{"compound": "AlNiNd(10-10) slab", "space_group": "P-62m", "system": "spin-unpolarized", "method": "DFT (r2SCAN)", "E_vac − EF [eV]": 2.65}